Computed values

| Crystal | Symmetry | Theory | VRH shear modulus G [GPa] | Polycrystalline Young's modulus (Hill) [GPa] | Poisson's ratio (Voigt–Reuss–Hill average) | Longitudinal sound speed in the polycrystalline material [km s⁻¹] | S-wave velocity of the polycrystalline material [km s⁻¹] | θD from elastic constants [K] |
|---|---|---|---|---|---|---|---|---|
| Ca2MgPAs | #36 | PET-OMat-S (machine-learned potential) | 29.45 | 72.87 | 0.237 | 5.509 | 3.234 | 365.9 |